Simulation summary

We ran r2SCAN on the (02-21) surface of BaPd7ClF15 (R3) (remark: may be polar) and found that its surface energy σ is 0.64 J/m^2.

When the (01$\bar{1}$2) Pd$_{5}$ZnAl$_{5}$ surface (No. 156) is calculated with r2SCAN, the surface energy σ is 1.39 J/m^2.

We ran r2SCAN on the (0001) Ba$_{4}$Ce$_{2}$BiNbO$_{12}$ surface (No. 148) and found that its surface energy σ is 0.51 J/m^2.

We ran r2SCAN+rVV10 on the (0001) Pm$_{2}$Cd$_{3}$F$_{12}$ surface (No. 147) and found that its surface energy σ is 0.77 J/m^2.

We ran r2SCAN on the (10$\bar{1}$1) Y$_{7}$Ga$_{16}$Pb surface (No. 191) (same orientation, cut at a different position) and found that its surface energy σ is 1.08 J/m^2.

We ran r2SCAN on the (1 0 1) Ba$_{5}$SrMg$_{2}$Si$_{4}$O$_{16}$ surface (No. 12) (same orientation, cut at a different position) (remark: may be polar) and found that its surface energy σ is 1.65 J/m^2.

When the (20-1) surface of Hf2Ta4Rh5Ir2Sb7 (C2) is calculated with r2SCAN, the surface energy σ is 1.67 J/m^2.

When the (10$\bar{1}$4) Na$_{4}$Sn$_{2}$Si$_{3}$O$_{12}$ surface (No. 167) is calculated with r2SCAN, the surface energy σ is 1.15 J/m^2.

We ran r2SCAN on the (0001) Zr$_{4}$SnC$_{3}$ surface (No. 194) and found that its surface energy σ is 1.97 J/m^2.

We ran r2SCAN on the (11$\bar{2}$0) CaNi$_{2}$Rh$_{3}$ surface (No. 191) (spin-restricted) and found that its surface energy σ is 1.95 J/m^2.

When the (1 1 0) Mg$_{6}$TiO$_{8}$ surface (No. 12) is calculated with r2SCAN (remark: may be polar), the surface energy σ is 2.23 J/m^2.

We ran r2SCAN on the (0 0 1) SrTi$_{3}$SiN$_{2}$ surface (No. 129) and found that its surface energy σ is 0.33 J/m^2.

We ran r2SCAN on the (1 1 4) W$_{2}$ReFeB$_{3}$ surface (No. 63) and found that its surface energy σ is 2.79 J/m^2.

We ran r2SCAN on the (1 0 0) LaMnSi surface (No. 62) and found that its surface energy σ is 1.28 J/m^2.

We ran r2SCAN on the (1 1 0) Ca$_{17}$CuMo$_{5}$ReO$_{36}$ surface (No. 1) (remark: may be polar) and found that its surface energy σ is 0.97 J/m^2.

We ran r2SCAN+rVV10 on the (1 1 2) Ac$_{2}$MgHfTe$_{6}$ surface (No. 14) and found that its surface energy σ is 0.61 J/m^2.